Simulation summary

1. ordered Sc₀.₅In₀.₂₅Al₀.₂₅N (Cmmm, no. 65): LDA elastic Debye temperature 783.0 K
2. Rb4AlGa3Si2Ge2 (Imm2): PBEsol elastic Debye temperature 263.9 K
3. Ga3AlP3Sb (Amm2): PBEsol elastic Debye temperature 373.6 K
4. LiMgGaO₃ (Imm2, no. 44): PBEsol elastic Debye temperature 758.9 K